First-principles data

Compound & Space group & Case & Functional & Remark & Result \\
\hline
VRuSi & I4mm & - & PET-OMat-S (machine-learned potential) & without LO-TO splitting & highest optical phonon frequency at Γ 375 cm⁻¹ \\
KCuC₂ & C2/m & - & r2SCAN+D4 & - & mean high-frequency relative permittivity 3.838; n_avg (long-wavelength limit, mean over directions) 1.959 \\
ordered MgSnSe₁.₅Te₀.₅ & Cm & -1% biaxial strain in the (100) plane & PBEsol & - & average volume per atom 24.6 Å³/atom \\
Pt5SnP & P4/mmm & - & PBEsol & - & lowest zone-center optical phonon frequency (negative if imaginary) 53.18 cm⁻¹ \\
SrGaB₂O₆ & R3̄ & +1% biaxial strain in the (0001) plane & r2SCAN & - & lowest zone-center optical phonon frequency (negative if imaginary) 126.0 cm⁻¹ \\
Cu₂CaGeTe₄ & I4̄2m & -2.4% biaxial strain in the (100) plane & r2SCAN & - & average volume per atom 29.8 Å³/atom \\
FeCd₂Ag & P4/mmm & +2% biaxial strain in the (001) plane & PBEsol+DMFT & - & largest screened d-shell local moment in the paramagnetic phase 2.263 Bohr magnetons; maximum equal-time d-shell moment 2.508 Bohr magnetons \\
BeZn₂CdSeTe₃ & Pm & at 2 GPa & r2SCAN & - & average volume per atom 26.1 Å³/atom \\
LaLuCN₂O₂ & P3m1 & - & HSE06 & - & E_f -2.23 eV atom⁻¹ \\
Hf₃MoSSe₅Te₂ & Pm & - & HISS & - & calculated band gap Eg 0.00 eV \\
β-CuCNS & P6₃mc & - & r2SCAN+D3(BJ)-ATM & - & mean high-frequency relative permittivity 4.587; n_avg (long-wavelength limit, mean over directions) 2.142; optical birefringence (extraordinary minus ordinary) 0.562 \\
Co₂RuSn & Fm3̄m & - & RPA@PBEsol & doubtful: it includes the strain energy of another functional's geometry & E_f 0.12 eV atom⁻¹ \\